DFT (LDA) predicts that CuMgP (10-10) (space group #186) (thickness t = 6.8 Å) (remark: doubtful: the gap is so narrow that the bands may be crossed or inverted) has a computed band-gap energy of 0.11 eV.
r2SCAN+D3(BJ) predicts that AuC2SiTa4 (11-20) (space group #187) (thickness t = 4.8 Å) has a work function of 4.14 eV.
DFT-r2SCAN predicts that AuBa2Zn3 (space group #69) has a cell parameter a of 9.156 Å, a unit-cell parameter b of 9.227 Å and a c lattice constant of 15.94 Å.
r2SCAN+SOC gives AuBaSn3 (100) (space group #107) (thickness t = 7.5 Å) (remark: doubtful: it includes the strain energy of another functional's geometry) a surface formation energy of 0.52 J/m^2.
DFT-PBEsol gives a (001)-oriented surface of potassium hexafluoroarsenate (KAsF6) (space group #12) (thickness t = 8.4 Å) a surface formation energy of 0.02 J/m^2.
DFT-r2SCAN gives ordered CdS0.25Se0.75 (space group #38) a cell parameter a of 4.295 Å, a unit-cell parameter b of 8.593 Å, a c lattice constant of 12.14 Å, a volumetric mass density of 5.324 g/cm^3, an avg. NN distance rNN of 2.604 Å and a mean bond length at the Cd site for 4-fold coordination of 2.631 Å.
DFT-HSE06 predicts that a neutral F vacancy in CuF6MgNa (space group #149) (supercell size: 27 atoms, reference: pure elements) (remark: doubtful: it includes the strain energy of another functional's geometry) has a formation energy of 1.78 eV.
DFT-PBEsol predicts that a vanadium substitutional on Ir in rutile-type iridium oxide (1 in every 8 substituted) (remark: doubtful) has a total spin magnetic moment of the cell of 0.738 μ_B.